Cu2InAlTe4 [I-42m], Te vacancy, in the growth that favours it most / r²SCAN+rVV10 with HSE06 band edges (remark: further charges may be stable) / ΔEf(q = +2) with the Fermi energy at the VBM: 2.32 eV / ΔEf(q = +1) with the Fermi energy at the VBM: 2.84 eV / ΔEf(q = 0) with the Fermi energy at the VBM: 2.15 eV / ΔEf(q = -1) with the Fermi energy at the VBM: 3.24 eV / ΔEf(q = -2) with the Fermi energy at the VBM: 4.30 eV
LuY3O6 [C2], O vacancy, site 4c at 0.14 0.38 0.26, in the growth that favours it most / r²SCAN with HSE06 band edges / ΔEf(q = +2) with the Fermi energy at the VBM: -6.59 eV / ΔEf(q = +1) with the Fermi energy at the VBM: -3.59 eV / ΔEf(q = 0) with the Fermi energy at the VBM: 0.53 eV / ΔEf(q = -1) with the Fermi energy at the VBM: 5.86 eV / ΔEf(q = -2) with the Fermi energy at the VBM: 11.70 eV
Pb2B2O5 [P1, No. 1], Tl-for-Pb substitution (TlPb), Wyck. 1a, frac. coords. 0.57 0.95 0.86, most defect-favoring growth limit / r²SCAN with HSE06 band edges / ΔEf(q = +1) with the Fermi energy at the VBM: 0.36 eV / ΔEf(q = 0) with the Fermi energy at the VBM: 1.14 eV / ΔEf(q = -1) with the Fermi energy at the VBM: 2.12 eV
orthorhombic zinc germanium nitride, N-on-Zn antisite (NZn), chemical potentials set by the host's decomposition products / r²SCAN with HSE06 band edges / ΔEf(q = +3) with the Fermi energy at the VBM: 5.04 eV / ΔEf(q = +2) with the Fermi energy at the VBM: 5.32 eV / ΔEf(q = +1) with the Fermi energy at the VBM: 6.12 eV / ΔEf(q = 0) with the Fermi energy at the VBM: 7.79 eV / ΔEf(q = -2) with the Fermi energy at the VBM: 12.57 eV / ΔEf(q = -3) with the Fermi energy at the VBM: 16.63 eV